DFT results

ZnNiPdCa₂ [#44] / PBEsol+DMFT / largest persistent d-electron local moment in the paramagnet: 0.032 μB / largest instantaneous d-electron local moment: 0.862 μB / effective mass enhancement: 1.080
NiMg₂N₂ [#12] / PBEsol+DMFT / largest persistent d-electron local moment in the paramagnet: 0.058 μB / largest instantaneous d-electron local moment: 1.053 μB / effective mass enhancement: 1.261
Au₄Cr [#12] / PBEsol+DMFT / largest persistent d-electron local moment in the paramagnet: 4.329 μB / largest instantaneous d-electron local moment: 4.414 μB
Ni₇Li [#225] / PBEsol+DMFT / largest persistent d-electron local moment in the paramagnet: 0.287 μB / largest instantaneous d-electron local moment: 1.029 μB / effective mass enhancement: 2.185